Computed values

* bismuth disulfide [C2/m]: r2SCAN shifted to the HSE06 gap + SOC calculated onset energy in excess of the band gap Eg 0.13 eV, photon energy at which the direct absorption coefficient reaches 10 μm⁻¹ 1.72 eV, α_dir(589 nm) 25 per μm, ideal solar cell efficiency η (thickness L = 0.5 μm, direct absorption) 30.5 %
* Mo2CrIr5 [Amm2]: r²SCAN worst-axis resistivity scaling figure of merit ρ0 × λ 25.9 ×10⁻¹⁶ Ω m²